Simulation summary

formula & system & functional & remark & result \\
\hline
OSiMe3- and OH-terminated amorphous SiO$_{2}$ (2.1 and 2.1 per nm², respectively) & O atom (in O3; bonded to O, and to C of the surface) of reacted O3 (turned into CH3O3 (with CH3 from the slab, on Si)), coverage 0.69 × 10¹⁴ cm⁻² & PBEsol ΔSCF on r²SCAN+rVV10 geometries & not checked against measurements; one small patch, and a learned potential made the glass; the surface is metastable, as it has a lower form; other products may be lower & O 1s binding energy minus that of O bonded to O in gaseous O$_{3}$ -2.97 eV \\
a-Al$_{2}$O$_{3}$-coated a-InGaZn$_{4}$O$_{7}$ & O atom (bonded to 3 Zn at 1.90 to 2.04 Å and 1 Sn at 2.09 Å; bonded to the added Sn; 6.2 Å into the amorphous InGaZn4O7 from the other interface) at Sn on Zn's site with added H (charge +3; 6.2 Å into the amorphous InGaZn4O7 from the interface) in a stack & PBEsol ΔSCF on HSE06 geometries & atoms' shifts narrowly missed their lab check; one small model of the interface; includes a wider rearrangement of the stack & O 1s CLS vs. mean BE inside defect-free a-InGaZn$_{4}$O$_{7}$ 1.27 eV; initial-state (IS) core-level shift ΔE$_{IS}$ of O 1s, with the mean binding energy inside the defect-free amorphous InGaZn$_{4}$O$_{7}$ taken as zero 1.16 eV; O 1s binding energy shift arising from final-state effects, relative to the average line inside the amorphous InGaZn$_{4}$O$_{7}$ in the absence of the defect 0.11 eV \\
amorphous Ga-Zn-O with Ga:Zn = 1:1 & O atom (neighbours Ga at 1.84 Å (which has 4 O), Zn at 1.92 Å (3 O), Zn at 1.93 Å (4 O); 2.82 Å from the defect) at an O vacancy holding one H (charge -1; as H on metal; the missing O was bonded to 1 Ga and 3 Zn; nearest metals Zn at 1.7 Å, Zn at 1.9 Å, Ga at 2.2 Å, Zn at 2.6 Å and Ga at 3.2 Å) & LAK ΔSCF on r²SCAN geometries & not checked against measurements; a learned potential made the glass; metals trap two of the electrons; without the cell's charged background, about 0.2 eV higher per unit of positive charge & O 1s core-level binding energy shift relative to the O average in the defect-free film -0.47 eV \\
monoclinic HfO2(001) on amorphous SiO2 & O atom (bonded to 1 Si at 1.67 Å and 2 Hf at 2.12 to 2.31 Å; 5.3 Å from the defect's centre; 0.5 Å into the monoclinic HfO2 from the interface) at an O vacancy (charge 0; 1.9 Å into the amorphous SiO2 from the interface) in a stack & r²SCAN ΔSCF on HSE06 geometries & atoms' shifts narrowly missed their lab check; one small model of the interface & E$_{B}$(O 1s) − mean E$_{B}$(O 1s, interior of defect-free monoclinic HfO$_{2}$) 0.98 eV \\